Crystal & Space group & Case & Method & Remark & Result & expt. \\
\hline
Mg2PtPd3 & Cmmm & - & PBEsol & - & density of states within about 0.4 eV of the Fermi energy 0.517 states/eV per atom & - \\
TiW$_4$Si$_{10}$ & No. 139 & - & PBEsol & - & density of states within about 0.4 eV of the Fermi energy 0.203 states/eV per atom & - \\
W$_2$Cr$_2$CN$_3$ & No. 187 & $\mathrm{Mo_{W}}$, 12.5% Mo doping & PBEsol & - & density of states within about 0.4 eV of the Fermi energy 0.546 states/eV per atom & - \\
L12-ordered Fe$_3$Pt & - & - & AM05 & - & density of states within about 0.4 eV of the Fermi energy 1.136 states/eV per atom; spin polarization P close to the Fermi level -52.26 %; largest local spin magnetic moment μ$_{spin}$ 2.727 μB & ordered moment 2.7 μB (ordered fcc, for Fe) \\
Mn$_2$Co$_3$Ga & No. 164 & $\mathrm{Co_{Ga}}$ (q = 0), simulation box of 36 atoms & SOGGA & - & density of states within about 0.4 eV of the Fermi energy 0.784 states/eV per atom; spin polarization P close to the Fermi level 45.29 %; total magnetization of the cell 53.04 μB; largest local spin magnetic moment μ$_{spin}$ 2.692 μB & - \\
WMo2O8 & - & sheet & HSE06 & - & density of states within about 0.4 eV of the Fermi energy 0.200 states/eV per atom & - \\
Mg$_2$Ni$_3$In$_3$ & No. 193 & $\mathrm{Cd_{In}}$, 1/12 substitution & HSE06 & - & density of states within about 0.4 eV of the Fermi energy 0.291 states/eV per atom & - \\
BaSrMgTaO$_6$ & No. 216 & - & PBEsol & - & density of states within about 0.4 eV of the Fermi energy 0.687 states/eV per atom & - \\
gamma-Nb$_4$N$_3$ & - & $\mathrm{Pb_{Nb}}$ (5-fold site), 5% Pb doping & HSE06 & - & density of states within about 0.4 eV of the Fermi energy 0.303 states/eV per atom & - \\
V$_3$S$_2$ & - & $\mathrm{Ti_{V}}$ (13-fold site) in a sheet, 16.7% Ti doping & r2SCAN+rVV10 & - & density of states within about 0.4 eV of the Fermi energy 0.660 states/eV per atom & - \\
Y2HfP3 & I4/mmm & neutral Hf-on-Y antisite, 30-atom cell & HSE06 & - & density of states within about 0.4 eV of the Fermi energy 0.247 states/eV per atom & - \\
CsCl-type PdAl & - & $\mathrm{Co_{Al}}$, 1/16 substitution & HSE06 & - & density of states within about 0.4 eV of the Fermi energy 0.268 states/eV per atom; spin polarization P close to the Fermi level -0.59 %; largest local spin magnetic moment μ$_{spin}$ 2.100 μB & - \\
MnN & No. 225 & $\mathrm{Br_{N}}$, 1/16 substitution & r2SCAN & not the ground state & density of states within about 0.4 eV of the Fermi energy 0.475 states/eV per atom; spin polarization P close to the Fermi level 19.07 %; total magnetization of the cell 54.73 μB; largest local spin magnetic moment μ$_{spin}$ 3.506 μB & - \\
Ti$_4$CSb$_2$P & No. 164 & $\mathrm{Pb_{Sb}}$, 1/8 substitution & vdW-DF-cx & - & density of states within about 0.4 eV of the Fermi energy 0.630 states/eV per atom & - \\
VPt$_2$Pd$_6$ & No. 69 & neutral vanadium-on-Pd antisite defect (next to 8 Pd, 3 Pt and 1 V), simulation box of 27 atoms & PBEsol & - & density of states within about 0.4 eV of the Fermi energy 0.991 states/eV per atom & - \\
Ti$_4$SiC$_2$S & No. 187 & $\mathrm{P_{C}}$, 1/8 substitution & r2SCAN+D3(BJ) & - & density of states within about 0.4 eV of the Fermi energy 0.382 states/eV per atom & - \\
SnHf$_2$MoS$_8$ & No. 12 & $\mathrm{Sn_{Hf}}$ (q = 0), simulation box of 24 atoms & r2SCAN & - & density of states within about 0.4 eV of the Fermi energy 0.355 states/eV per atom & - \\
RhCoNiAl3 & P3m1 & In substituting for Al (next to 6 Al, 3 Co, 2 Ni and 3 Rh), 11.1% In & LDA & - & density of states within about 0.4 eV of the Fermi energy 0.590 states/eV per atom; total magnetization of the cell 0.000 μB; largest local spin magnetic moment μ$_{spin}$ 0.000 μB & - \\
Mg$_3$PdCu & No. 63 & - & OFR2 & - & density of states within about 0.4 eV of the Fermi energy 0.332 states/eV per atom & - \\
ScTi$_2$Ni$_3$ & No. 123 & - & PBEsol & - & density of states within about 0.4 eV of the Fermi energy 1.073 states/eV per atom & - \\
IrB$_3$ & No. 187 & $\mathrm{V_{Ir}}$ (q = 0), simulation box of 72 atoms & LAK & - & density of states within about 0.4 eV of the Fermi energy 0.352 states/eV per atom & - \\
W$_3$Si$_5$C$_8$ & No. 8 & $\mathrm{V_{W}}$ (q = 0) (site 3 of 3), simulation box of 32 atoms & HSE06 & - & density of states within about 0.4 eV of the Fermi energy 0.120 states/eV per atom & - \\
Zr$_5$Zn$_2$Sn & No. 69 & $\mathrm{V_{Sn}}$ (q = 0), simulation box of 32 atoms & HISS & - & density of states within about 0.4 eV of the Fermi energy 0.934 states/eV per atom & - \\
Ru$_2$CuO$_6$ & No. 136 & $\mathrm{Cu_{Ru}}$ (q = 0), simulation box of 36 atoms & r2SCAN & - & density of states within about 0.4 eV of the Fermi energy 0.572 states/eV per atom & - \\
CaFe6Ge6 & P6/mmm & Ru substituting for Fe, 1 in 18 & HSE06 & doubtful: the run may have ended in a false, metastable or unconverged electronic or spin state & density of states within about 0.4 eV of the Fermi energy 0.238 states/eV per atom; spin polarization P close to the Fermi level -7.25 %; total magnetization of the cell 1.552 μB; largest local spin magnetic moment μ$_{spin}$ 2.843 μB & - \\
YNi$_2$Zn$_3$ & No. 191 & $\mathrm{Lu_{Y}}$, 1/6 substitution & HSE06 & - & density of states within about 0.4 eV of the Fermi energy 0.446 states/eV per atom & - \\
LaCu$_2$Zn$_{10}$ & No. 2 & $\mathrm{V_{Cu}}$ (q = 0), simulation box of 26 atoms & PBEsol & - & density of states within about 0.4 eV of the Fermi energy 0.370 states/eV per atom & - \\
Nb$_3$W$_5$ & No. 229 & - & r2SCAN+D3(BJ) & - & density of states within about 0.4 eV of the Fermi energy 0.499 states/eV per atom & - \\
Pd$_2$Te$_3$ & No. 166 & $\mathrm{Pd_{Te}}$ (q = 0) (3-fold site), simulation box of 35 atoms & r2SCAN+D3(BJ) & - & density of states within about 0.4 eV of the Fermi energy 0.512 states/eV per atom & - \\
Ca$_5$InGa$_2$ & No. 140 & $\mathrm{Zn_{Ga}}$, 25% Zn doping & vdW-DF3-opt1 & - & density of states within about 0.4 eV of the Fermi energy 0.878 states/eV per atom & - \\
Pt$_2$NiCuAl$_6$ & No. 156 & $\mathrm{Pt_{i}}$ (q = 0), simulation box of 30 atoms & vdW-DF-cx & - & density of states within about 0.4 eV of the Fermi energy 0.217 states/eV per atom & - \\
Ca$_2$TaPt$_3$Si$_4$ & No. 115 & - & HISS & - & density of states within about 0.4 eV of the Fermi energy 0.290 states/eV per atom & - \\